First-principles data

[v2-sregTM] La2Rh3Zn(10-10) surface (space group P6_3/mmc), 4.8 Å thin film: density of states within about 0.2 eV of the Fermi energy = 1.022 states/eV per atom
[r²SCAN+SOC] Ti2IrGe2(100) surface (space group P4/mnc), 9.6 Å thin film: density of states within about 0.2 eV of the Fermi energy = 0.535 states/eV per atom
[DFT-LDA] Mg3Ga (space group P-6m2): density of states within about 0.2 eV of the Fermi energy = 0.379 states/eV per atom
[DFT-LDA] PtNi2Si4(11-20) surface (space group R-3m), 9.2 Å thin film (remark: doubtful): density of states within about 0.2 eV of the Fermi energy = 0.281 states/eV per atom